Computed values

At the DFT-r2SCAN level, MnCrTa (space group No. 74) shows a calculated SOC-corrected band gap of 0.00 eV.

At the DFT-r2SCAN level, NbHfGe (space group No. 62) shows a calculated SOC-corrected band gap of 0.00 eV.

According to DFT-r2SCAN, TlLi₃ (space group No. 225) has a calculated SOC-corrected band gap of 0.00 eV.

According to DFT-HSE06, La2Ni4Sb3As (space group P-4m2) has a calculated SOC-corrected band gap of 0.00 eV.

According to DFT-r2SCAN, InPt₂CaGe (space group No. 129) has a calculated SOC-corrected band gap of 0.00 eV.

According to DFT-r2SCAN, GaPt₃Sr₂Ge₄ (space group No. 115) has a calculated SOC-corrected band gap of 0.00 eV.

At the DFT-r2SCAN level, Pd12Bi3Sb (space group P4/mmm) shows a calculated SOC-corrected band gap of 0.00 eV.

At the r2SCAN+rVV10 level, Cm₂CBr₂ (space group No. 164) shows a calculated SOC-corrected band gap of 0.00 eV.

At the DFT-r2SCAN level, W₇Ta (space group No. 229) shows a calculated SOC-corrected band gap of 0.00 eV.

At the DFT-r2SCAN level, Ga₄Au₃PdBa₂ (space group No. 115) shows a calculated SOC-corrected band gap of 0.00 eV.

According to DFT-HSE06, BiInPt₅ (space group No. 123) has a calculated SOC-corrected band gap of 0.00 eV.

According to DFT-r2SCAN, SnInRu (space group No. 129) has a calculated SOC-corrected band gap of 0.00 eV.